Simulation summary

[DFT (PBEsol)] hydroxylated (101) face of α-cristobalite SiO₂ with 4.9 OH nm⁻² present as single silanols, band of the bend of OH bonded to Hf and Si (mixed with the Si-O stretch of OH bonded to Si; bend of OH bonded to Si; the higher in wavenumber of 2 such; 2 modes per cell) at the reacting site before the step Hf-O-H* + SiH(NMe2)3 → Hf-O-SiH(NMe2)2* + HNMe2 (earlier: HfCl4 binds at O-H and loses Cl as HCl, then H2O replaces the grafted group's Cl with OH, releasing HCl (three times)), 1.6 nm² surface cell (remark: not checked against measurements; rough, from few k-points): per-cell infrared absorption intensity summed over x and y in the surface plane = 430 km/mol
[rev-vdW-DF2] a-InGaZnO₄ (6.9 OH/nm²), band of the rock of CH3 bonded to C (mixed with the C-C stretch of CH3 bonded to C; the 3rd highest in wavenumber of 3 such; 2 modes per cell) at the reacting site before the step O-SiH2(NHtBu)* + H2O → O-SiH2(OH)* + tBuNH2 (earlier: SiH2(NHtBu)2 binds at O-H and loses NHtBu as tBuNH2), 1.2 nm² surface cell (remark: not checked against measurements; one small patch, and a learned potential made the glass): IR intensity per cell with the field normal to the surface = 1.0 km/mol
[r2SCAN+rVV10] Si(111) slab with H atoms on the remaining surface sites, band of the antisymmetric Ge-H stretch of GeH3 bonded to Si (2 modes per cell) at the reacting site after the step GeH4(g) → GeH3* + H* (at two neighbouring top atoms (bare Si and bare Si)), 1.2 nm² surface cell (remark: not checked against measurements; the product may have lower forms): IR intensity per cell with the field normal to the surface = 2.1 km/mol